Calculated properties

YCo₂Si₂ in I4/mmm, tetragonal, (100) facet, 3.8 Å film by DFT (PBEsol) -> work function Φ 4.27 eV
Ti2Co in I4/mmm, (001) surface, 9.5 Å film by DFT (r2SCAN) (remark: doubtful) -> work function Φ 3.80 eV
InAu₂Sb in R3̄m, rhombohedral, (112̄0) facet, 10.4 Å film by r2SCAN+SOC -> work function Φ 4.58 eV
D019 Co3Pt in P63/mmc, (0001) surface, 8.2 Å film by DFT (r2SCAN) -> work function Φ 4.92 eV
TaNiGa, (110) film, about 12 Å thick, with Sn for the outermost Ga by HISS+SOC -> work function Φ 4.21 eV
VIr₂ in I4₁/amd, tetragonal, (001) facet, 5.8 Å film by DFT (r2SCAN) -> work function Φ 5.10 eV
CrIr₂Zn in P4/mmm, tetragonal, (110) facet, 7.7 Å film by hybrid DFT (HSE06) -> work function Φ 5.05 eV
Co₂Pd₂Ni₅, (100) film, about 10 Å thick (on the ordered crystal's own axes) by DFT (r2SCAN) -> work function Φ 4.49 eV